Computed values

crystal	symmetry	case	method	remark	common logarithm of the equilibrium B-to-host atom ratio in solid solution at 400 °C	common logarithm of the equilibrium B-to-host atom ratio in solid solution at 800 °C
Ti2AlN	P63/mmc	interstitial B, under 1 bar each of B2H6 and H2, if no compound forms	PBEsol on rescaled r²SCAN geometries	not checked against measurements; beyond the dilute limit, so only a formal value	-1.4	1.1